HSE06 run on cubic NbC, nitrogen substitutional on carbon (N(C)), sublattice concentration 1/27 (remark: doubtful) finished: substitution energy = -1.1 eV
HSE06 run on Mg2In4Ga (space group P1), Zn substituting for In (site 8 of 8), 1 in 16 finished: substitution energy = 0.2 eV
PBEsol run on orthorhombic Cr4Nb4CN3 (space group Amm2, no. 38), sulfur substitutional on nitrogen (S(N)) (site 2 of 2), sublattice concentration 1/6 finished: substitution energy = 3.1 eV
r²SCAN run on monoclinic CdGePAs (space group C2, no. 5), aluminum substitutional on germanium (Al(Ge)), sublattice concentration 1/10 (remark: doubtful) finished: substitution energy = -0.5 eV
r2SCAN+SOC run on tetragonal BiGaPt5 (space group P4/mmm, no. 123), arsenic substitutional on bismuth (As(Bi)), sublattice concentration 1/4 finished: substitution energy = -0.3 eV
r²SCAN run on MgTiIrPt (space group I-4m2), Pd substituting for Pt, 1 in 8 finished: substitution energy = 0.7 eV
OFR2 run on tetragonal Ti3Hf2CN4 (space group I4mm, no. 107), phosphorus substitutional on nitrogen (P(N)) (site 2 of 4), sublattice concentration 1/20 (remark: doubtful: it includes the strain energy of another functional's geometry) finished: substitution energy = 4.6 eV
LDA run on orthorhombic Ga3PSb2 (space group Pmm2, no. 25), arsenic substitutional on antimony (As(Sb)) (site 3 of 3), sublattice concentration 1/8 (remark: doubtful: it includes the strain energy of another functional's geometry) finished: substitution energy = -0.3 eV
MACE-MPA-0 (machine-learned potential) run on hexagonal V3S4 (space group P63/m, no. 176), tellurium substitutional on sulfur (Te(S)) (4-fold site), sublattice concentration 1/16 finished: substitution energy = 1.4 eV
OFR2 run on TlSe-type In0.5Ga0.5Te, cadmium substitutional on gallium (Cd(Ga)), sublattice concentration 1/8 (remark: doubtful: it includes the strain energy of another functional's geometry) finished: substitution energy = 0.0 eV
PBEsol run on NbS2, vanadium substitutional on niobium in a sheet, sublattice concentration 1/12 finished: substitution energy = 0.6 eV
PBEsol run on tetragonal CuMoTi (space group P4/nmm, no. 129), zirconium substitutional on titanium (Zr(Ti)), sublattice concentration 1/8 finished: substitution energy = 0.3 eV